Simulation summary

DD-RSH-CAM run on silicon carbodiimide nitride in Aea2, Mo interstitial finished: Mo–N nearest-neighbour bond length for charge +3 = 2.13 angstrom, Mo–N nearest-neighbour bond length for charge +2 = 2.20 angstrom, Mo–N nearest-neighbour bond length for charge 0 = 2.00 angstrom, Mo–C nearest-neighbour bond length for charge -1 = 2.10 angstrom, Mo–C nearest-neighbour bond length for charge -2 = 2.03 angstrom, Mo–C nearest-neighbour bond length for charge -4 = 2.04 angstrom